First-principles data

Q: What does PET-OMAD-S (machine-learned potential) give for TiZrBa₂O₆ (space group P4/mmm) (+2.4% uniaxial deformation along [100], cell otherwise fixed)?
A: The energy relative to the unstrained cell is 6.942 meV/atom and the uniaxial stress, positive in tension is 6.664 GPa.

Task: estimate the WC result for an ultrathin sheet of ZrS₂ (uniaxial strain εxx = +1.5%, x ∥ shortest lattice vector) (remark: without LO-TO splitting).
Answer: top optical phonon 337 cm-1

Q: What does DFT (r2SCAN) give for Cd3Zn2O5 (space group R-3m) (remark: doubtful: it includes the strain energy of another functional's geometry)?
A: The energy of formation is -1.32 eV/atom.

Q: What does DFT (PBEsol) give for NbLi₆AsO₈ (space group P2) (+3% strain applied along the [010] axis) (remark: doubtful)?
A: The hole mass (harmonic mean over directions) is 1.967 m_e.

Q: What does DFT (PBEsol) give for MoRh (space group R-3m) (-1% biaxial strain in the (0001) plane)?
A: The lowest optical phonon at the zone centre (negative if imaginary) is 121.5 cm⁻¹.

Q: What does rev-vdW-DF2 give for Ge₆Sn₂Se₇Te (space group Pm) (biaxial ε∥ = +3%, (001) plane) (remark: doubtful: the gap is so narrow that the bands may be crossed or inverted)?
A: The calculated smallest direct gap is 0.170 eV.

Q: What does EAM (force field) give for Cu₃Pt₇ (space group C2)?
A: The bulk modulus is 207 GPa.

Q: What does PET-OMat-S (machine-learned potential) give for an ultrathin sheet of PtSe₂ (+2.4% in-plane uniaxial strain perpendicular to the shortest lattice vector)?
A: The energy relative to the unstrained cell is 4.325 meV/atom and the uniaxial stress, positive in tension is 1.454 N/m.

Q: What does DFT (PBEsol) give for AlGaAsSb (space group P3m1)?
A: The lowest optical phonon at the zone centre (negative if imaginary) is 50.97 cm⁻¹.

Q: What does DFT-LDA give for W₂CuLi₂O₈ (space group P1̄) (+3% strain applied along the [100] axis)?
A: The net moment is 0.08 μB/atom.

Task: estimate the HSE06@PBE result for KLaZr2O6 (space group I-42m) (+1.2% biaxial strain in the (001) plane).
Answer: calculated smallest direct gap 5.501 eV

Q: What does PET-OMAD-S (machine-learned potential) give for Sn₂InAg (space group C2/m) (remark: doubtful)?
A: The volume is 23.8 Å³/atom.

Q: What does HSE06@PBE give for Zn₅CdO₆ (space group P3m1)?
A: The calculated band gap is 1.71 eV.

Q: What does PET-MAD-S 1.6+D3(BJ) (machine-learned potential) give for HgCdS₂ (space group P3m1) (50% unlike-species pairs, P3m1 ordering)?
A: The volume is 25.4 Å³/atom.

Q: What does DFT (r2SCAN) give for MoW (space group P2/m)?
A: The density of states within about 0.2 eV of the Fermi level is 0.464 states/eV per atom.

Q: What does PET-OMAD-S (machine-learned potential) give for SnGe (space group C2/m) (biaxial ε∥ = +2.25%, (001) plane) (remark: without LO-TO splitting)?
A: The top optical phonon is 154 cm-1.

Q: What does PET-OMAD-S (machine-learned potential) give for GaInScN₃ (space group Cm) (biaxial ε∥ = -0.8%, (100) plane)?
A: The volume is 13.5 Å³/atom.

Q: What does DFT (r2SCAN) give for a sheet of ZrSe2 (+6% uniaxial strain in its plane, at right angles to a shortest lattice vector)?
A: The calculated band gap is 0.72 eV.

Q: What does rSCAN give for ZnMgSe₂ (space group P3m1)?
A: The calculated smallest direct gap is 2.123 eV.

Task: estimate the DFT-LDA result for Mo₃WO₁₂ (space group Pm) (biaxial ε∥ = +1.5%, (001) plane).
Answer: mean electron mass 1.12 m_e

Q: What does DFT (PBEsol) give for Pb₂STe (space group C2/m)?
A: The energy of formation is -0.43 eV/atom.

Task: estimate the GW (G0W0 from LDA) result for cubic perovskite HfCaO₃ (space group Pm3̄m) (under 2 GPa).
Answer: calculated smallest direct gap 5.746 eV

Q: What does SevenNet-0 (machine-learned potential) give for PbYPS (space group P4/mmm)?
A: The shear modulus (Hill average) is 30.04 GPa, the Young's modulus (Hill average) is 79.00 GPa, the elastic constant C11 is 123.2 GPa, the elastic constant C12 is 72.75 GPa, the elastic constant C13 is 25.33 GPa and the elastic constant C33 is 148.0 GPa.

Task: estimate the DFT (PBE) result for B2 CoFe (space group Pm-3m).
Answer: elastic constant C12 154.9 GPa, elastic constant C44 130.3 GPa, largest spin moment on one atom 2.769 μB, Poisson's ratio (Hill average) 0.292, longitudinal speed of sound in a polycrystal 6.154 km/s and transverse speed of sound in a polycrystal 3.333 km/s
Measurements on CoFe (Pm-3m) find an ordered moment of 3 μB (CuZn type, for Fe, ordered state).